formula  symmetry  functional  energy gain of the FM state over the most stable alternative spin configuration [meV per magnetic atom]
CuCr3O6  #146  r2SCAN+U  29
Fe2S3  Imm2  r2SCAN  -583
MgMnSbF7  P1  r2SCAN+rVV10  -1
CaCuO2  Cmcm  r2SCAN  -101.1